Compound & Space group & Case & Method & Remark & Result \\
\hline
Nb & Im-3m & Ir migration by the interstitial mechanism & r2SCAN meta-GGA & not checked against measurements; activation energies built on it missed their lab check & 3D migration barrier 0.05 eV \\
amorphous HfSiO4 & - & reaction Hf-O + CH3OH → Hf-OCH3 + H-O of one molecule with one Hf-O bond, at one 2.02 Å bond picked as typical, with the attacked Hf bonded to 6 O, and the leaving O to 3 Hf at angles of 113° and 147° to the bond & r²SCAN+rVV10 & this method missed its lab check on reaction energies; a learned potential made the glass; other bonds change too; the search is unsure in glasses with a metal; the attacked bond doesn't fully break & energy change on reaction, starting from the free gas and the gas-free glass (negative when favoured) 0.42 eV \\
diamond cubic Si & Fd-3m & Al on Si's site next to Pt on Si's site, net spin 1 μB at charge 0 and 0 μB at charge -1 & HISS & the spin is unsure; this method missed its lab check & (0/-) charge transition level above the VBM 0.77 eV; (0/-) charge transition level below the CBM 0.65 eV \\
As substituting for Si at the coincidence interface of tetragonal MoSi2(110) with Ti-terminated TiN(111) & - & one solute atom per 0.71 nm², matched at 4:9 surface cells, rotated by 0.1°, TiN strained by 0.9% and 0.6% & RPBE & not checked against measurements; an idealized interface, with no sites tried inside the TiN & segregation energy at the most stable site, relative to a substitutional site in bulk MoSi$_{2}$ (negative = favorable segregation) -0.38 eV \\
(0001)-oriented AlN with three-quarters of a monolayer of fluorine atoms, referenced to the topmost aluminum layer & - & surface F atom (bonded to Al; 0.1 Å below the adsorbate-free surface's top heavy atom; one of 4 alike) beside intact adsorbed BCl3, adsorbed at a surface density of 1.00 × 10¹⁴ per cm² & r²SCAN ΔSCF on r²SCAN+rVV10 geometries & its lab check passed, but had no case like this; the slab has an unscreened polarization field; the slab's own field lowers the top's lines by roughly 0.55 eV against the substrate's; a bond of the surface opens & F 1s binding energy (referenced to the vacuum level of the adsorbate-free surface, calibrated to one measured line) 690.13 eV \\
bare iridium (111) substrate & - & band of the symmetric N-C stretch of CH3 bonded to N (4 modes per cell) at the reacting site after the step Hf(NMe2)4 → Hf(NMe2)3* + NMe2*, in-plane cell area of 1.0 nm² & rev-vdW-DF2 & the product may have lower forms & mean bond distance of the stretching bonds 1.468 Å \\
Ge_2Si≡Ge• centre near the interface of SiO$_{2}$ on relaxed Si$_{0.25}$Ge$_{0.75}$(001) & - & 0.5 Å into the Si0.25Ge0.75 from interface 2, total charge 0, reaction: Ge• + HF → Ge-F + H & HSE06 hybrid DFT & one path at one site in one model; a route with other bond changes is lower; not checked against measurements & E$_{a}$,fwd 2.03 eV; reverse activation energy 0.52 eV \\
rutile TiO$_{2}$ & P4$_{2}$/mnm & Pd$_\text{Ti}$, M$_{tot}$ = 0 μ_B at q = 0, M$_{tot}$ = 1 μ_B at q = -1 & DD-r²SCAN & depends on the cell's size; such barriers missed their lab check, and real ones can be far lower & Marcus activation energy for electron capture by the defect in charge state 0 0.12 eV \\
Ta & Im$\bar{3}$m & P$_\text{i}$, energetically favored site, phosphorus surrounded by 6 Ta, supplied by PH$_{3}$ decomposition giving off H$_{2}$ & PBEsol on rescaled r²SCAN geometries & not checked against measurements & heat of solution without zero-point correction 0.44 eV; impurity solution energy after r2SCAN zero-point correction 0.29 eV \\
α-cristobalite SiO$_{2}$(101) surface with 4.9 single silanol groups per nm² & - & W atom (in C5O5W; bonded to 5 C, and to O of the surface) of the adsorbed product of the step W(CO)6 → W(CO)5* + CO, adsorbed at a surface density of 0.61 × 10¹⁴ per cm² & PBEsol ΔSCF on r²SCAN+rVV10 geometries & its lab check passed, but had no case like this; its calibration, in a metal, may not carry over; the product may have lower forms; less sure for a transition metal in a compound & W 4f7/2 binding energy (referenced to the vacuum level of the adsorbate-free surface, calibrated to one measured line) 37.09 eV \\
C-type Y$_{2}$O$_{3}$ & - & Au interstitial migration, path: the lowest for long-range travel, charge -1 & HSE06 hybrid DFT & a rival form or path lies close; not checked against measurements & migration volume (positive if pressure raises the barrier) -3.1 Å3; strain derivative of the migration barrier for biaxial strain in the (001) plane (tensile positive), minimum over orientations -31 meV/%; dE_m/dε for in-plane biaxial strain, (001) plane (ε > 0 in tension, max. over orientations) 144 meV/%; min. dE_m/dε over orientations (uniaxial stress ∥ [110], tensile ε > 0) -65 meV/%; upper limit over orientations of the slope of hopping barrier versus tensile strain, uniaxial loading along [110] 88 meV/% \\
amorphous InGaO_x (In/Ga = 3/1) & - & In atom (with a share of the trapped electrons; neighbours O at 2.15, 2.24, 2.29 and 2.29 Å; nearest metal In at 2.88 Å; 2.81 Å from the defect) at interstitial H (charge -1; as a hydroxyl; nearest metals In at 2.5 Å, Ga at 2.7 Å, In at 2.8 Å, In at 2.8 Å and In at 3.1 Å) & r2SCAN meta-GGA & such values missed their lab check, which had only other elements; a learned potential made the glass; metals trap two of the electrons, and in HSE06 such forms are almost never as stable as charge +1 & QCC C_Q for In-115 -341 MHz; electric field gradient asymmetry parameter 0.56 \\
dissociation of adsorbed CH$_{3}$CH(CH$_{3}$)OH into adsorbed CH$_{3}$CH(CH$_{3}$)O and H on Br-precovered Mo(110) (5.3 Br atoms per nm²) & - & in-plane cell area 1.12 nm² & harmonic transition-state theory on r²SCAN+rVV10//rev-vdW-DF2 & the same calculation in rev-vdW-DF2 missed its lab check on clean surfaces' barriers; any barrier to entering the layer is left out; may be too fast, as any rise to the separated fragments isn't counted & decadic logarithm of the reactive sticking coefficient at 300 °C in the absence of blocking by the layer -0.1 \\
La/Cl co-substituted rutile TiO$_{2}$ (1 Ti-site La and 1 O-site Cl per 16 f.u.) & - & most stable ordering identified (Cm), optimized at zero stress, undistorted rutile axes labeled so that a ≤ b & DFT (PBEsol) & the same calculation in PBEsol on the r2SCAN+rVV10 structure missed its lab check; the rutile cell can't hold a distortion that may lower it; its symmetry isn't settled & electronic dielectric constant along a 6.14; electronic dielectric constant ε$_{∞}$ along b 6.14; cc component of the high-frequency dielectric tensor ε$_{∞}$ 7.51 \\
sinoite (Si$_{2}$N$_{2}$O) & - & nearest-neighbor C$_\text{N}$–P$_\text{Si}$ pair, charge +1, spin 1/2, about C1 symmetry, nucleus: O with 2 Si at 1.62 to 1.63 Å, 2.82 Å from the atom with the most spin & HSE06 hybrid DFT & - & ¹⁷O principal hyperfine coupling constant (smallest in magnitude) -1.68 MHz; ¹⁷O HFC principal value A$_{ii}$ (second largest in magnitude) -1.72 MHz; largest-magnitude principal value of the ¹⁷O hyperfine tensor -12.4 MHz; core spin-polarisation contribution to A$_{iso}$(¹⁷O) 2.70 MHz \\
(111)-oriented BAs surface & F$\bar{4}$3m & outermost As atom on the As-terminated side of a relaxed B/As-terminated slab, 19.3 Å thick, 1×1 surface cell, interlayer spacing 2.07 Å at the cut & r2SCAN meta-GGA & may depend on the slab's thickness & outward displacement from the ideal bulk position -0.07 Å; in-plane displacement from the bulk position 0.00 Å; Bader effective charge Q -0.18 e; closest As-B contact 2.044 Å; on-site magnetic moment m 0.02 μB \\
CoSi$_{2}$ & Fm$\bar{3}$m & vacancy-mediated Fe diffusion, Co-site species + V_Co pair, chemical-potential range cut off by elemental precipitation or spontaneous vacancies, stability against other compounds not imposed & PBEsol on r²SCAN geometries & the same calculation in r2SCAN missed its lab check; an upper bound; a lower path may be missing; diffusion in real samples may be far faster & Co-rich activation energy for diffusion via equilibrium vacancies 4.63 eV; Si-rich activation energy for diffusion via equilibrium vacancies 2.89 eV \\
an extra Zr atom in amorphous Si3N4 & - & charge +2, mean over cells' lowest sites & r2SCAN meta-GGA & a learned potential made the glass; the guest binds to a flaw of the glass in some cells & Bader charge on the Zr atom 2.30 e; total magnetic moment 0.0 μB \\
V_O near the a-Al$_{2}$O$_{3}$/bixbyite-In$_{2}$O$_{3}$(001) interface & - & 0.0 Å deep in a-Al$_{2}$O$_{3}$, measured from interface 2 & HSE06 hybrid DFT & one site in one model; one charge is only metastable; the defect moves or rebonds away from this site; includes a wider rearrangement of the stack; a lower structure may be missing; this method missed its lab check & +2/0 thermodynamic transition level with respect to the VBM of bixbyite In$_{2}$O$_{3}$ 2.69 eV \\
Bi_2 cluster adsorbed on a freestanding MoS$_{2}$ monolayer with a top-side S vacancy concentration of 1/16 & - & adsorption only, no surface reaction & DFT (PBEsol) & the same calculation in r2SCAN+rVV10 missed its lab check; the flat form isn't level & heaped or upright minus flat-lying energy difference 0.33 eV \\
monoclinic ZrO2 & P21/c & F on O's site next to N on O's site, charge +1, spin 1/2, on the O site with 3 Zr at a mean 2.09 Å and the O site with 3 Zr at a mean 2.09 Å, about C1 symmetry, nucleus: O with 3 Zr at 2.05 to 2.19 Å, 2.8 Å from the atom with the most spin & HSE06 hybrid DFT & this charge is never the stable one & ¹⁷O principal hyperfine coupling constant (smallest in magnitude) -4.31 MHz; ¹⁷O HFC principal value A$_{ii}$ (second largest in magnitude) -4.60 MHz; largest-magnitude principal value of the ¹⁷O hyperfine tensor -19.9 MHz; core spin-polarisation contribution to A$_{iso}$(¹⁷O) 4.13 MHz \\
TiSi & Pnma & Cd$_\text{Si}$, rich limits from the elemental reference phases or the onset of spontaneous vacancy formation, neglecting secondary compound phases & optB86b-vdW on r²SCAN geometries & not checked against measurements & defect formation energy of dissolved Cd, Ti-rich chemical potentials, bulk Cd reference 1.02 eV; defect formation energy of dissolved Cd, Si-rich chemical potentials, bulk Cd reference 2.56 eV \\
amorphous GaZnO_x (Ga/Zn = 2/1) & - & Zn atom (bonded to 4 O at 1.93 to 2.00 Å), quenched sample no. 3, free of defects & r2SCAN meta-GGA & such values missed their lab check; a learned potential made the glass & ⁶⁷Zn quadrupolar coupling constant C_Q -11.8 MHz; electric field gradient asymmetry parameter 0.15 \\
the reactant complex of the gas-phase ligand exchange TaHF4 + BH3 → TaH2F3 + BH2F & - & singlet & ωB97X-D3(BJ) & - & H-B Mayer bond order (extra bond between the reactants) 0.65; net Hirshfeld charge on the first reactant moiety 0.10 e \\